{"compound": "Rb2Tl2Te2Se", "space_group": "C2/m", "method": "r²SCAN+rVV10", "4p-projected electron count per Rb site in the occupied bands": 6.0, "barycentre of the filled part of the Rb 4p band referenced to the Fermi energy [eV]": -11.52, "6s-projected electron count per Tl site in the occupied bands": 1.6, "barycentre of the filled part of the Tl 6s band referenced to the Fermi energy [eV]": -5.57, "6p-projected electron count per Tl site in the occupied bands": 1.4, "5s-projected electron count per Te site in the occupied bands": 1.8}
{"compound": "Bi₂PdRb₂", "space_group": "Cmcm, #63", "method": "r²SCAN+rVV10", "6p-projected electron count per Bi site in the occupied bands": 3.8, "band center ε_6p − E_VBM of occupied Bi states [eV]": -1.58}
{"compound": "ordered Nb₂Ga₀.₅Al₀.₅", "space_group": "P4/mcc, #124", "method": "r2SCAN", "4d-projected electron count per Nb site in the occupied bands": 4.2, "barycentre of the filled part of the Nb 4d band referenced to the Fermi energy [eV]": -1.88, "4s-projected electron count per Ga site in the occupied bands": 1.0, "barycentre of the filled part of the Ga 4s band referenced to the Fermi energy [eV]": -7.19, "4p-projected electron count per Ga site in the occupied bands": 2.3, "barycentre of the filled part of the Ga 4p band referenced to the Fermi energy [eV]": -2.92}
{"compound": "Pt₃MnNb₂", "space_group": "Cmmm, #65", "method": "r2SCAN", "4d-projected electron count per Nb site in the occupied bands": 4.3, "barycentre of the filled part of the Nb 4d band referenced to the Fermi energy [eV]": -2.76, "3d-projected electron count per Mn site in the occupied bands": 5.6, "barycentre of the filled part of the Mn 3d band referenced to the Fermi energy [eV]": -2.82, "5d-projected electron count per Pt site in the occupied bands": 8.9, "barycentre of the filled part of the Pt 5d band referenced to the Fermi energy [eV]": -4.15}
{"compound": "aluminium antimonate", "space_group": "I4₁md, #109", "method": "r2SCAN", "2p-projected electron count per O site in the occupied bands": 5.1, "band center ε_2p − E_VBM of occupied O states [eV]": -3.20}
{"compound": "Mn₃Dy₂Si₅", "space_group": "P4/mnc, #128", "method": "r2SCAN", "5d-projected electron count per Dy site in the occupied bands": 2.5, "barycentre of the filled part of the Dy 5d band referenced to the Fermi energy [eV]": -3.13, "3d-projected electron count per Mn site in the occupied bands": 5.9, "barycentre of the filled part of the Mn 3d band referenced to the Fermi energy [eV]": -2.39, "3p-projected electron count per Si site in the occupied bands": 2.9, "barycentre of the filled part of the Si 3p band referenced to the Fermi energy [eV]": -3.96}
{"compound": "YTl₃Sb₂Te₆", "space_group": "C2/m, #12", "method": "r²SCAN+rVV10", "5p-projected electron count per Sb site in the occupied bands": 2.6, "5s-projected electron count per Te site in the occupied bands": 1.8, "band center ε_5s − E_VBM of occupied Te states [eV]": -10.99, "5p-projected electron count per Te site in the occupied bands": 4.4, "band center ε_5p − E_VBM of occupied Te states [eV]": -2.38}
{"compound": "PdY₃Ge₃", "space_group": "C2/m, #12", "method": "r2SCAN", "4d-projected electron count per Y site in the occupied bands": 2.1, "barycentre of the filled part of the Y 4d band referenced to the Fermi energy [eV]": -2.22, "4d-projected electron count per Pd site in the occupied bands": 9.3, "barycentre of the filled part of the Pd 4d band referenced to the Fermi energy [eV]": -3.54, "4s-projected electron count per Ge site in the occupied bands": 1.3, "barycentre of the filled part of the Ge 4s band referenced to the Fermi energy [eV]": -8.81}
{"compound": "Sn3PoSe8", "space_group": "R-3m", "method": "r²SCAN+rVV10", "5s-projected electron count per Sn site in the occupied bands": 1.3, "band center ε_5s − E_VBM of occupied Sn states [eV]": -7.59, "5p-projected electron count per Sn site in the occupied bands": 2.1, "6p-projected electron count per Po site in the occupied bands": 3.0, "4p-projected electron count per Se site in the occupied bands": 4.4, "band center ε_4p − E_VBM of occupied Se states [eV]": -2.14}
{"compound": "SrNiSi2", "space_group": "R-3m", "method": "r2SCAN", "3d-projected electron count per Ni site in the occupied bands": 8.9, "barycentre of the filled part of the Ni 3d band referenced to the Fermi energy [eV]": -2.46, "3p-projected electron count per Si site in the occupied bands": 3.2, "barycentre of the filled part of the Si 3p band referenced to the Fermi energy [eV]": -3.43}
{"compound": "LaLiOS", "space_group": "P4/nmm, #129", "method": "r2SCAN", "5d-projected electron count per La site in the occupied bands": 1.3, "band center ε_5d − E_VBM of occupied La states [eV]": -2.40, "4f-projected electron count per La site in the occupied bands": 0.2, "band center ε_4f − E_VBM of occupied La states [eV]": -1.54, "2p-projected electron count per O site in the occupied bands": 4.7, "band center ε_2p − E_VBM of occupied O states [eV]": -2.05}
{"compound": "Mg3IrGa", "space_group": "Pmmn", "method": "r2SCAN", "5d-projected electron count per Ir site in the occupied bands": 8.6, "barycentre of the filled part of the Ir 5d band referenced to the Fermi energy [eV]": -2.59, "4s-projected electron count per Ga site in the occupied bands": 1.5, "barycentre of the filled part of the Ga 4s band referenced to the Fermi energy [eV]": -6.95, "4p-projected electron count per Ga site in the occupied bands": 3.4, "barycentre of the filled part of the Ga 4p band referenced to the Fermi energy [eV]": -2.77}
{"compound": "TlAtCl₄", "space_group": "Fddd, #70", "method": "r²SCAN+rVV10", "6s-projected electron count per Tl site in the occupied bands": 2.0, "band center ε_6s − E_VBM of occupied Tl states [eV]": -3.48, "6p-projected electron count per Tl site in the occupied bands": 0.7, "6p-projected electron count per At site in the occupied bands": 3.8, "3p-projected electron count per Cl site in the occupied bands": 5.4, "band center ε_3p − E_VBM of occupied Cl states [eV]": -2.51}
{"compound": "Pd5AgGa3", "space_group": "P63/mcm", "method": "r2SCAN", "4p-projected electron count per Ga site in the occupied bands": 2.1, "barycentre of the filled part of the Ga 4p band referenced to the Fermi energy [eV]": -3.78}
{"compound": "Sc₆BiS₄", "space_group": "Cmcm, #63", "method": "r2SCAN", "6s-projected electron count per Bi site in the occupied bands": 1.6, "barycentre of the filled part of the Bi 6s band referenced to the Fermi energy [eV]": -11.76, "6p-projected electron count per Bi site in the occupied bands": 4.0, "barycentre of the filled part of the Bi 6p band referenced to the Fermi energy [eV]": -3.28, "3d-projected electron count per Sc site in the occupied bands": 2.0, "barycentre of the filled part of the Sc 3d band referenced to the Fermi energy [eV]": -2.85}
{"compound": "SnAlY₂", "space_group": "Amm2, #38", "method": "r2SCAN", "5p-projected electron count per Sn site in the occupied bands": 3.1, "barycentre of the filled part of the Sn 5p band referenced to the Fermi energy [eV]": -2.44}
{"compound": "HgSbP", "space_group": "P3m1, #156", "method": "r²SCAN+rVV10", "3p-projected electron count per P site in the occupied bands": 3.7, "barycentre of the filled part of the P 3p band referenced to the Fermi energy [eV]": -3.89}
{"compound": "Re₂AgTlO₈", "space_group": "C2/m, #12", "method": "r²SCAN+rVV10", "6s-projected electron count per Tl site in the occupied bands": 1.9, "band center ε_6s − E_VBM of occupied Tl states [eV]": -2.36, "6p-projected electron count per Tl site in the occupied bands": 0.4, "band center ε_6p − E_VBM of occupied Tl states [eV]": -4.32, "4d-projected electron count per Ag site in the occupied bands": 9.9, "band center ε_4d − E_VBM of occupied Ag states [eV]": -1.03}
{"compound": "LaZrP2", "space_group": "R-3m", "method": "r2SCAN", "5d-projected electron count per La site in the occupied bands": 2.1, "4f-projected electron count per La site in the occupied bands": 0.2, "barycentre of the filled part of the La 4f band referenced to the Fermi energy [eV]": -2.04, "4d-projected electron count per Zr site in the occupied bands": 2.8, "3p-projected electron count per P site in the occupied bands": 3.8, "barycentre of the filled part of the P 3p band referenced to the Fermi energy [eV]": -3.12}
{"compound": "Ti2V3Ni", "space_group": "R-3m", "method": "r2SCAN", "3d-projected electron count per Ti site in the occupied bands": 2.9, "barycentre of the filled part of the Ti 3d band referenced to the Fermi energy [eV]": -1.35, "3d-projected electron count per V site in the occupied bands": 4.1, "barycentre of the filled part of the V 3d band referenced to the Fermi energy [eV]": -1.54, "3d-projected electron count per Ni site in the occupied bands": 8.7, "barycentre of the filled part of the Ni 3d band referenced to the Fermi energy [eV]": -2.73}
{"compound": "UAuPb₂S₅", "space_group": "Cmc2₁, #36", "method": "r²SCAN+rVV10", "5f-projected electron count per U site in the occupied bands": 2.8, "band center ε_5f − E_VBM of occupied U states [eV]": -1.33, "3p-projected electron count per S site in the occupied bands": 4.5, "band center ε_3p − E_VBM of occupied S states [eV]": -2.91}
{"compound": "SrAu2Bi4", "space_group": "Cmmm", "method": "r²SCAN+rVV10", "5d-projected electron count per Au site in the occupied bands": 9.7, "barycentre of the filled part of the Au 5d band referenced to the Fermi energy [eV]": -4.54, "6s-projected electron count per Bi site in the occupied bands": 1.9, "barycentre of the filled part of the Bi 6s band referenced to the Fermi energy [eV]": -10.83, "6p-projected electron count per Bi site in the occupied bands": 3.3, "barycentre of the filled part of the Bi 6p band referenced to the Fermi energy [eV]": -2.75}
{"compound": "SnIr₂Ca₂", "space_group": "C2/c, #15", "method": "r2SCAN", "5d-projected electron count per Ir site in the occupied bands": 8.4, "barycentre of the filled part of the Ir 5d band referenced to the Fermi energy [eV]": -2.40, "5s-projected electron count per Sn site in the occupied bands": 1.6, "barycentre of the filled part of the Sn 5s band referenced to the Fermi energy [eV]": -7.86, "5p-projected electron count per Sn site in the occupied bands": 3.1, "barycentre of the filled part of the Sn 5p band referenced to the Fermi energy [eV]": -3.12}
{"compound": "Cu₄RhNi", "space_group": "P4/mmm, #123", "method": "r2SCAN", "3d-projected electron count per Ni site in the occupied bands": 9.0, "barycentre of the filled part of the Ni 3d band referenced to the Fermi energy [eV]": -1.43, "4d-projected electron count per Rh site in the occupied bands": 8.4, "barycentre of the filled part of the Rh 4d band referenced to the Fermi energy [eV]": -2.74, "3d-projected electron count per Cu site in the occupied bands": 9.8, "barycentre of the filled part of the Cu 3d band referenced to the Fermi energy [eV]": -2.88}